- RbCa2ReN4 (Pmn21): r²SCAN ΔE(VB1–VB2) 0.00 eV
- C5H6O2S3Se (P21/c): r2SCAN+rVV10 ΔE(VB1–VB2) 0.00 eV
- AgMo2SbO8 (I-4): r²SCAN ΔE(VB1–VB2) 0.10 eV
- Be2SnGeAs4 (I-4): r²SCAN ΔE(VB1–VB2) 0.00 eV
- RbPd2H (Fd-3m): r²SCAN ΔE(VB1–VB2) 0.00 eV
- Li3Sm2TmSe6 (C2/m): r²SCAN ΔE(VB1–VB2) 0.07 eV
- RbTlPbF4 (I4mm): r²SCAN ΔE(VB1–VB2) 0.60 eV
- NaMgPSO3·9H2O (P21): r2SCAN+rVV10 ΔE(VB1–VB2) 0.00 eV
- Na2LiMgH5 (Cmc21): r²SCAN ΔE(VB1–VB2) 0.20 eV
- LuY3O6 (C2): r²SCAN ΔE(VB1–VB2) 0.00 eV
- Mg2CdZn2Te5 (I-4m2): r2SCAN+rVV10 ΔE(VB1–VB2) 0.00 eV
- Tl3Ge2Br2Cl5 (I4/mmm): r2SCAN+rVV10 ΔE(VB1–VB2) 0.40 eV
- SrErF5 (C2/c): r²SCAN ΔE(VB1–VB2) 0.17 eV
- Cs2PbCd2Te4 (C2/m): r2SCAN+rVV10 ΔE(VB1–VB2) 0.46 eV
- NH4AlBP2O8(OH) (P21/c): r²SCAN ΔE(VB1–VB2) 0.00 eV
- Tl3Pr2TmTe6 (C2/m): r2SCAN+rVV10 ΔE(VB1–VB2) 0.89 eV
- Sn(OH)Cl (C2/m): r2SCAN+rVV10 ΔE(VB1–VB2) 0.35 eV
- W11MoO36 (Pmmm): r²SCAN ΔE(VB1–VB2) 0.00 eV
- PbIn2O5 (Cmcm): r²SCAN ΔE(VB1–VB2) 0.15 eV
- BaAg2GeTe3S (P1): r2SCAN+rVV10 ΔE(VB1–VB2) 0.91 eV
- LiCu3Br4 (I-42m): r²SCAN ΔE(VB1–VB2) 0.00 eV
- ZnVAsO6 (P-31c): r²SCAN ΔE(VB1–VB2) 0.08 eV
- K7O2BrCl2 (I4/mmm): r2SCAN+rVV10 ΔE(VB1–VB2) 0.00 eV
- BaTbNpO6 (P-31c): r²SCAN ΔE(VB1–VB2) 0.03 eV